DFT results

When orthorhombic BaSrCdBr$_6$ in Imm2, orthorhombic is calculated with r2SCAN meta-GGA, the directionally averaged hole effective mass (harmonic mean) is 1.126 m₀.
We ran r2SCAN meta-GGA on hexagonal ScMnPb in P6$_3$/mmc, hexagonal (remark: without LO-TO splitting) and found that its highest Γ-point phonon frequency is 198 cm-1.